With r²SCAN, we obtain for copper impurity atoms dissolved in ScAl (Pm-3m) (rich limits from the elemental reference phases or the onset of spontaneous vacancy formation, neglecting secondary compound phases) (remark: this method missed its lab check; this route is in doubt) an equilibrium Ea for Al-vacancy-assisted diffusion from the ground-state site, Sc-rich of 3.15 eV and an activation energy for Al-vacancy-mediated diffusion at equilibrium under Al-rich conditions, referenced to the most stable site of 4.66 eV.

With r²SCAN, we obtain for nickel impurity atoms dissolved in PtAl2 (Fm-3m) (rich limits from the elemental reference phases or the onset of spontaneous vacancy formation, neglecting secondary compound phases) (remark: this method missed its lab check) an equilibrium Ea for Al-vacancy-assisted diffusion from the ground-state site, Pt-rich of 1.96 eV and an activation energy for Al-vacancy-mediated diffusion at equilibrium under Al-rich conditions, referenced to the most stable site of 6.19 eV.